Simulation summary

Crystal & System & Functional & Remark & Solute segregation energy, referenced to a substitutional site in bulk NiAl (negative values favour segregation) [eV] \\
\hline
Al substituting for Ni at the Σ5 (210)[001] symmetric tilt grain boundary in NiAl with the CsCl structure & substituting on the most compressed Ni site, one antisite atom per 0.73 nm² & r2SCAN & not checked against measurements & -0.86 \\